Task: estimate the r2SCAN+rVV10 result for a freestanding (011)-oriented antipolar Pbca HfO2 thin film with a thickness of 8 cation layers (indexed with a = 10.0 Å, b = 5.2 Å, c = 5.0 Å, coverage of 6 H2O per 72 Å² on each surface) (remark: not checked against measurements).
Answer: bulk-referenced out-of-plane strain between cation planes 1 and 2 (labeled from the surface, two-face average) -4.0 %, bulk-referenced out-of-plane strain between cation planes 2 and 3 (labeled from the surface, two-face average) 1.5 %, bulk-referenced out-of-plane strain between cation planes 3 and 4 (labeled from the surface, two-face average) -0.7 % and bulk-referenced out-of-plane strain between cation planes 4 and 5 (labeled from the surface, two-face average) 0.6 %

Task: estimate the r2SCAN+rVV10 result for an unsupported 8-cation-layer ZrO2 (010) slab cleaved from the centrosymmetric orthorhombic Pbcn phase (indexed with a = 5.0 Å, b = 5.6 Å, c = 5.2 Å, no adsorbates) (remark: this method missed its lab check; the Pbcn crystal isn't quite a minimum; it may have no barrier to the lower form; only metastable).
Answer: bulk-referenced out-of-plane strain between cation planes 1 and 2 (labeled from the surface, two-face average) 0.9 %, bulk-referenced out-of-plane strain between cation planes 2 and 3 (labeled from the surface, two-face average) 0.6 %, bulk-referenced out-of-plane strain between cation planes 3 and 4 (labeled from the surface, two-face average) 0.6 % and bulk-referenced out-of-plane strain between cation planes 4 and 5 (labeled from the surface, two-face average) 0.6 %

Q: What does r2SCAN+rVV10 give for an isolated slab with 5 metal-atom layers built from bulk P21/c Hf0.5Zr0.5O2 in the (111) orientation (alternating Hf/Zr layers, coverage of 3 NH3 per 49 Å² surface cell on each side) (remark: not checked against measurements)?
A: The bulk-referenced out-of-plane strain between cation planes 1 and 2 (labeled from the surface, two-face average) is 0.0 % and the bulk-referenced out-of-plane strain between cation planes 2 and 3 (labeled from the surface, two-face average) is 0.2 %.